Calculated properties

Within r2SCAN meta-GGA, the (10-10) surface of Zr5Al3 [P63/mcm] (ending in Zr over Zr and Al) is found to have a work function of 3.46 eV. Experimentally, Zr5Al3 (phase not stated) has a work function of 3 eV (1550 K, approximate).

orthorhombic Yb8Si11(013) [Imm2, orthorhombic] (terminated by Si over Yb and Si) was studied in r2SCAN meta-GGA, where its work function equals 3.57 eV.

monoclinic Ga2CuY2(001) [C2/m, monoclinic] (terminated by Y over Cu) was studied in r2SCAN meta-GGA, where its work function equals 3.16 eV.

tetragonal Rh2CeP2(100) [P4/nmm, tetragonal] (terminated by Rh2CeP2 over Rh2CeP2) was studied in r2SCAN meta-GGA, where its work function equals 3.89 eV.